First-principles data

rhombohedral InAlS3 (indium aluminum sulfide) [R3c] by DFT-PBEsol => hole mass (harmonic mean over directions) 0.671 m_e
Na4Sb4Se7S [R3m] by DFT-PBEsol (remark: doubtful) => hole mass (harmonic mean over directions) 0.596 m_e